When BaBiS2F (space group P4/nmm) is calculated with PBE0@PBE (remark: doubtful: the k-points may have missed a band edge, or a crossing of bands), the calculated band gap is 1.92 eV.
When NbW3Se8 (space group Imm2) (-3% uniaxial strain along [001]) is calculated with GFN1-xTB (tight binding), the calculated band gap is 0.00 eV.
When Ru5Co4Ni (space group P4/mmm, tetragonal) (in the Fe5Co4Ni lattice) is calculated with DFT-PBE, the calculated band gap is 0.00 eV.
We ran DFT (r2SCAN) on HfTi4Se10 (space group P-3m1, trigonal) and found that its calculated band gap is 0.00 eV.